{"compound": "(11-20) Ti2In surface", "space_group": "P6_3/mmc, No. 194", "system": "7.0 Å thick film", "method": "LDA", "remark": "doubtful: it includes the strain energy of another functional's geometry", "surface energy γ [J m-2]": 1.84}
{"compound": "(11-20) Fe3Ni5 surface", "space_group": "R3m, No. 160", "system": "4.9 Å thick film", "method": "N12", "remark": "doubtful: it includes the strain energy of another functional's geometry", "surface energy γ [J m-2]": 2.53}
{"compound": "(100) Nb2NiGe2 surface", "space_group": "C2/m, No. 12", "system": "8.6 Å thick film", "method": "vdW-DF3-opt1", "remark": "doubtful: it includes the strain energy of another functional's geometry", "surface energy γ [J m-2]": 2.07}
{"compound": "(001) Ag4TeO5 surface", "space_group": "I4/m, No. 87", "system": "5.9 Å thick film", "method": "r2SCAN+SOC", "remark": "doubtful: it includes the strain energy of another functional's geometry", "surface energy γ [J m-2]": 0.76}
{"compound": "(100) ZrCoBC surface", "space_group": "P4/nmm, No. 129", "system": "10.1 Å thick film", "method": "vdW-DF3-opt1", "remark": "doubtful: it includes the strain energy of another functional's geometry", "surface energy γ [J m-2]": 3.20}
{"compound": "AgCu", "space_group": "Cmmm", "system": "(001) surface, 12.4 Å film", "method": "HSE", "remark": "doubtful: it includes the strain energy of another functional's geometry", "surface energy γ [J m-2]": 1.14}
{"compound": "(010) CsK2Br3 surface", "space_group": "Immm, No. 71", "system": "6.9 Å thick film", "method": "GGA-PBEsol", "surface energy γ [J m-2]": 0.09}
{"compound": "(100) layered antiperovskite Na4OI2 surface", "system": "9.3 Å thick film", "method": "HISS", "remark": "doubtful: it includes the strain energy of another functional's geometry", "surface energy γ [J m-2]": 0.27}
{"compound": "(100) SrScHfPt2 surface", "space_group": "I-4m2, No. 119", "system": "4.5 Å thick film", "method": "mBEEF", "remark": "doubtful: it includes the strain energy of another functional's geometry", "surface energy γ [J m-2]": 1.15}
{"compound": "(010) NiSiSe surface", "space_group": "Pca2_1, No. 29", "system": "11.4 Å thick film", "method": "r²SCAN", "surface energy γ [J m-2]": 0.61}
{"compound": "(110) InAu2Sb surface", "space_group": "P4/mmm, No. 123", "system": "11.2 Å thick film", "method": "GGA-PBEsol", "remark": "doubtful: this method may have relaxed the cell to another structure than the given one", "surface energy γ [J m-2]": 0.47}
{"compound": "(010) CoNiB surface", "space_group": "Fdd2, No. 43", "system": "9.2 Å thick film", "method": "r²SCAN", "remark": "doubtful: it includes the strain energy of another functional's geometry", "surface energy γ [J m-2]": 2.54}